| Formula | Space group | Functional | Mean density of states in a window of roughly ±0.2 eV centred on EF [states/eV per atom] | Spin polarisation near the Fermi level [%] | Maximum site-projected spin moment [Bohr magnetons] |
|---|---|---|---|---|---|
| tetragonal CoIr₃Ni₂Si₃ | I4̄m2 | LDA | 1.076 | -26.44 | 0.771 |